DFT results

the dissociation of adsorbed BCl₃ into adsorbed BCl₂ and Cl on B-precovered Mo(321) (23.4 B atoms per nm²) (surface cell area 1.11 nm²) was studied in r2SCAN+rVV10//rev-vdW-DF2 (remark: the same calculation in rev-vdW-DF2 missed its lab check on clean surfaces' barriers; the surface itself rearranges; the layer rearranges into a lower form than its reference; the layer has a lower arrangement that the search missed; the saddle has no imaginary mode on a rigid slab; counts from the reactant's rearranged layer), where its Ea,rev (from separately adsorbed products) equals 0.26 eV.
Within r2SCAN+rVV10//rev-vdW-DF2, N-N bond scission in adsorbed N₂ to give 2 N* on Rh(111) precovered by 6.0 N nm⁻² (surface cell area 1.01 nm²) (remark: the same calculation in rev-vdW-DF2 missed its lab check on clean surfaces' barriers; the layer rearranges into a lower form than its reference; the layer has a lower arrangement that the search missed; the slab's lower magnetic state isn't used) is found to have an Ea,rev (from separately adsorbed products) of 2.03 eV.